Computed values

formula & symmetry & system & theory & remark & result \\
\hline
SiC (silicon carbide) & #186 & interstitial O at the C core of the basal 90° Shockley partial, 4H polytype, Burgers vector 1/3⟨1-100⟩, line along ⟨11-20⟩, glide plane (0001), core structure: glide set, with the double-period reconstruction, one defect per 12.3 Å of line & r²SCAN & not checked against measurements & core-site defect level (+1/-1) above bulk E$_v$ 2.24 eV; core-site defect level (-1/-2) above bulk E$_v$ 2.30 eV; charge transition level ε(0/-2) in the bulk, relative to the VBM 2.03 eV \\
InP & F-43m & In vacancy at the In core of the perfect 60° dislocation, Burgers vector 1/2⟨110⟩, line along ⟨110⟩, glide plane (111), core structure: glide set, with a 5/7 ring and a single period, one defect per 16.7 Å of line & r²SCAN & not checked against measurements; a neighbour fills the vacancy at the core or in the bulk & charge transition level ε(+3/+1) in the bulk, relative to the VBM 0.07 eV; charge transition level ε(+1/-3) in the bulk, relative to the VBM 0.80 eV \\